First-principles data

We ran DFT (LDA) on a (101) slab of tetragonal CuGe2Hf [P4/nmm, tetragonal] (6.9 Å film) (remark: doubtful: it includes the strain energy of another functional's geometry) and found that its surface formation energy is 1.9 J/m².
When a (100) slab of tetragonal BaMnP2Ru [I-4m2, tetragonal] (7.8 Å film) is calculated with WC (remark: doubtful: it includes the strain energy of another functional's geometry), the surface formation energy is 1.5 J/m².
When a (001) slab of tetragonal Hf2O6Ti [P42/mnm, tetragonal] (4.7 Å film) is calculated with r2SCAN+D3(BJ), the surface formation energy is 2.9 J/m².
When a (10-10) slab of cubic PoY [Fm-3m, cubic] (6.3 Å film) is calculated with DFT-PBEsol, the surface formation energy is 0.8 J/m².
When a (10-11) slab of hexagonal Rh3W [P63/mmc, hexagonal] (9.6 Å film) is calculated with r2SCAN+SOC (remark: doubtful: it includes the strain energy of another functional's geometry), the surface formation energy is 3.1 J/m².
When a (101) slab of tetragonal CoSiTa4 [P4/mcc, tetragonal] (3.9 Å film) is calculated with HISS (remark: doubtful: it includes the strain energy of another functional's geometry), the surface formation energy is 3.0 J/m².
When a (110) slab of tetragonal AgCu2Pt [P4/mmm, tetragonal] (7.9 Å film) is calculated with rev-vdW-DF2 (remark: doubtful: it includes the strain energy of another functional's geometry), the surface formation energy is 1.7 J/m².
When a (11-20) slab of rhombohedral IKO3 (9.2 Å film) is calculated with PBEsol+D3(BJ) (remark: doubtful: it includes the strain energy of another functional's geometry), the surface formation energy is 0.4 J/m².
We ran SevenNet-0 (machine-learned potential) on a (110) slab of tetragonal Fe3Ni2Pt [P4/mmm, tetragonal] (7.3 Å film) and found that its surface formation energy is 1.7 J/m².
When a (010) slab of orthorhombic Cu5Pd4 [Immm, orthorhombic] (8.0 Å film) is calculated with r2SCAN+SOC (remark: doubtful: it includes the strain energy of another functional's geometry), the surface formation energy is 1.9 J/m².
We ran DFT-r2SCAN on a (110) slab of tetragonal Al4PtRh3 [P4/mmm, tetragonal] (4.1 Å film) and found that its surface formation energy is 2.0 J/m².
We ran DFT-HSE06 on a (100) slab of orthorhombic EuLiO2 [Pnma, orthorhombic] (5.6 Å film) (remark: doubtful: it includes the strain energy of another functional's geometry) and found that its surface formation energy is 1.1 J/m².
When a (001) slab of pyrite CoS2 (10.8 Å film) is calculated with DFT-PBEsol, the surface formation energy is 0.5 J/m².
When the (10-10) surface of BaRh2In [P63/mmc] (12.0 Å film) is calculated with DFT-HSE06 (remark: doubtful: it includes the strain energy of another functional's geometry), the surface formation energy is 1.1 J/m².
When a (110) slab of cubic FeGaMnV [F-43m, cubic] (8.0 Å film) is calculated with DFT-r2SCAN (remark: doubtful), the surface formation energy is 1.7 J/m².
When a (100) slab of tetragonal LaNbOP [P4/nmm, tetragonal] (12.0 Å film) is calculated with DFT-PBEsol, the surface formation energy is 1.5 J/m².
We ran DFT (LDA) on the (11-20) surface of CdIn4Sb4S [R3m] (6.8 Å film) (remark: doubtful: it includes the strain energy of another functional's geometry) and found that its surface formation energy is 0.5 J/m².
We ran MACE-MPA-0 (machine-learned potential) on a (110) slab of cubic CrMoV2 [Fm-3m, cubic] (12.6 Å film) and found that its surface formation energy is 2.6 J/m².
We ran DFT (LDA) on a (11-20) slab of trigonal ordered AlP0.25As0.75 [P3m1, trigonal] (4.0 Å film) (remark: doubtful: it includes the strain energy of another functional's geometry) and found that its surface formation energy is 0.8 J/m².
When a (101) slab of B11 AgTi (10.8 Å film) is calculated with r2SCAN+SOC (remark: doubtful: it includes the strain energy of another functional's geometry), the surface formation energy is 1.8 J/m².
When a (100) slab of orthorhombic ordered Cd0.8Hg0.2S0.2Se0.8 [Imm2, orthorhombic] (8.6 Å film) is calculated with DFT-r2SCAN, the surface formation energy is 0.3 J/m².
When the (010) surface of Y6C2PS3 [C2/m] (5.6 Å film) is calculated with DFT-PBEsol, the surface formation energy is 2.0 J/m².
When a (010) slab of orthorhombic CN2Ti3 [Cmcm, orthorhombic] (12.7 Å film) is calculated with r2SCAN+rVV10, the surface formation energy is 2.0 J/m².
We ran MACE-MPA-0 (machine-learned potential) on a (110) slab of tetragonal Al4CuIr3 [P4/mmm, tetragonal] (6.3 Å film) and found that its surface formation energy is 1.7 J/m².